DFT results

- NaScSn2O6 in C2/m: MACE-MPA-0 (machine-learned potential) shear modulus (Hill average) 38.91 GPa, Young's modulus (Hill average) 95.44 GPa, Poisson's ratio (Hill average) 0.227, longitudinal speed of sound in a polycrystal 4.933 km/s, transverse speed of sound in a polycrystal 2.933 km/s, elastic Debye temperature 394.4 K
- GeHf2O6 in C2: PBE shear modulus (Hill average) 12.24 GPa, Young's modulus (Hill average) 24.95 GPa, Poisson's ratio (Hill average) 0.020, longitudinal speed of sound in a polycrystal 2.339 km/s, transverse speed of sound in a polycrystal 1.637 km/s
- ε-Ti2N: MACE-MPA-0 (machine-learned potential) shear modulus (Hill average) 113.9 GPa, Young's modulus (Hill average) 288.6 GPa, elastic constant C11 303.8 GPa, elastic constant C12 154.8 GPa, elastic constant C13 128.5 GPa, elastic constant C33 436.9 GPa
- trigonal HfKCsF6 in P3m1, #156: PET-MAD-S 1.6 (machine-learned potential) shear modulus (Hill average) 9.32 GPa, Young's modulus (Hill average) 24.96 GPa, elastic constant C11 43.08 GPa, elastic constant C12 24.02 GPa, elastic constant C13 17.00 GPa, elastic constant C33 34.35 GPa
- rhombohedral InTi3O6 in R3, #146: SevenNet-l3i5 (machine-learned potential) shear modulus (Hill average) 46.01 GPa, Young's modulus (Hill average) 122.1 GPa, elastic constant C11 202.5 GPa, elastic constant C12 97.14 GPa, elastic constant C13 78.74 GPa, elastic constant C33 156.9 GPa
- hexagonal AlInO3 in P63/mmc, #194: PET-MAD-S 1.6 (machine-learned potential) shear modulus (Hill average) 99.08 GPa, Young's modulus (Hill average) 255.7 GPa, elastic constant C11 315.5 GPa, elastic constant C12 155.9 GPa, elastic constant C13 139.2 GPa, elastic constant C33 329.2 GPa
- tetragonal Hf2GeSiS2 in P-4m2, #115: PET-OMat-S (machine-learned potential) shear modulus (Hill average) 84.88 GPa, Young's modulus (Hill average) 208.8 GPa, elastic constant C11 241.7 GPa, elastic constant C12 73.94 GPa, elastic constant C13 76.77 GPa, elastic constant C33 222.2 GPa
- FePdGeSi in P21: PET-OMat-S (machine-learned potential) shear modulus (Hill average) 54.87 GPa, Young's modulus (Hill average) 143.5 GPa, Poisson's ratio (Hill average) 0.307, longitudinal speed of sound in a polycrystal 4.930 km/s, transverse speed of sound in a polycrystal 2.600 km/s, elastic Debye temperature 363.9 K
- cubic ZnNi3 in Pm-3m, #221, lattice parameters set to Ni3Si values: MACE-MPA-0 (machine-learned potential) shear modulus (Hill average) 84.75 GPa, Young's modulus (Hill average) 226.8 GPa, elastic constant C11 289.0 GPa, elastic constant C12 206.0 GPa, elastic constant C44 136.2 GPa, Poisson's ratio (Hill average) 0.338
- trigonal Mg2SrP2 in P-3m1, #164: r²SCAN shear modulus (Hill average) 45.22 GPa, Young's modulus (Hill average) 108.0 GPa, elastic constant C11 119.5 GPa, elastic constant C12 34.21 GPa, elastic constant C13 28.36 GPa
- NaLaHf2O6 in Fm-3m, at 12 GPa: PET-MAD-S 1.6 (machine-learned potential) shear modulus (Hill average) 112.0 GPa, Young's modulus (Hill average) 287.9 GPa, elastic constant C11 476.7 GPa, elastic constant C12 96.38 GPa, elastic constant C44 77.46 GPa
- PbSn3O8 in Cmmm: MACE-MPA-0 (machine-learned potential) shear modulus (Hill average) 75.71 GPa, Young's modulus (Hill average) 196.1 GPa
- tetragonal FeMoB2 in I41md, #109: SevenNet-0 (machine-learned potential) shear modulus (Hill average) 56.23 GPa, Young's modulus (Hill average) 157.0 GPa, elastic constant C11 333.6 GPa, elastic constant C12 182.8 GPa, elastic constant C13 230.7 GPa, elastic constant C33 305.0 GPa
- tetragonal TaNaSO2 in P4/mmm, #123: LDA shear modulus (Hill average) 90.53 GPa, Young's modulus (Hill average) 228.8 GPa, elastic constant C11 460.5 GPa, elastic constant C12 71.70 GPa, elastic constant C13 40.04 GPa
- CuAu-ordered Ga2AsSb in P-4m2, #115, lattice parameters set to Ga2PSb values: PET-OMat-S (machine-learned potential) shear modulus (Hill average) 32.80 GPa, Young's modulus (Hill average) 84.72 GPa, elastic constant C11 118.2 GPa, elastic constant C12 32.54 GPa, elastic constant C13 52.72 GPa, elastic constant C33 96.86 GPa
- Mg6S3SeTe2 in P3m1: PET-OMAD-S (machine-learned potential) shear modulus (Hill average) 13.17 GPa, Young's modulus (Hill average) 35.98 GPa, elastic constant C11 66.83 GPa, elastic constant C12 39.27 GPa, elastic constant C13 30.55 GPa, elastic constant C33 67.16 GPa
- Zn2SeTe in P-4m2: PET-OMat-S (machine-learned potential) shear modulus (Hill average) 23.24 GPa, Young's modulus (Hill average) 59.96 GPa, elastic constant C11 86.38 GPa, elastic constant C12 19.50 GPa, elastic constant C13 37.45 GPa, elastic constant C33 66.21 GPa
- trigonal SiGe in P-3m1, #164: Tersoff (force field) shear modulus (Hill average) 55.52 GPa, Young's modulus (Hill average) 137.1 GPa, elastic constant C11 165.4 GPa, elastic constant C12 53.49 GPa, elastic constant C13 40.45 GPa, elastic constant C33 175.9 GPa
- cubic Ga3InAs4 in P-43m, #215: MACE-MPA-0 (machine-learned potential) shear modulus (Hill average) 25.34 GPa, Young's modulus (Hill average) 66.13 GPa, elastic constant C11 73.79 GPa, elastic constant C12 47.82 GPa, elastic constant C44 39.56 GPa, Poisson's ratio (Hill average) 0.305
- Ba3HfTi2O9 in Cm: MACE-MPA-0 (machine-learned potential) shear modulus (Hill average) 49.59 GPa, Young's modulus (Hill average) 128.4 GPa
- monoclinic CuNiFe2 in Cm, #8: EAM (force field) shear modulus (Hill average) 42.88 GPa, Young's modulus (Hill average) 116.3 GPa, Poisson's ratio (Hill average) 0.356, longitudinal speed of sound in a polycrystal 4.813 km/s, transverse speed of sound in a polycrystal 2.274 km/s, elastic Debye temperature 335.5 K
- cubic SnSrO3 in Pm-3m, #221, lattice parameters set to SrTiO3 values: PET-OMAD-S (machine-learned potential) shear modulus (Hill average) 127.2 GPa, Young's modulus (Hill average) 329.5 GPa, elastic constant C11 518.2 GPa, elastic constant C12 144.0 GPa, elastic constant C44 97.76 GPa, Poisson's ratio (Hill average) 0.296
- rhombohedral Ni4GeSi3 in R3, #146: PET-OMat-S (machine-learned potential) shear modulus (Hill average) 34.79 GPa, Young's modulus (Hill average) 97.43 GPa, elastic constant C11 230.2 GPa, elastic constant C12 131.3 GPa, elastic constant C13 135.7 GPa, elastic constant C33 202.2 GPa
- monoclinic GaIn5P6 in Cm, #8: PET-MAD-S 1.6 (machine-learned potential) shear modulus (Hill average) 33.29 GPa, Young's modulus (Hill average) 85.56 GPa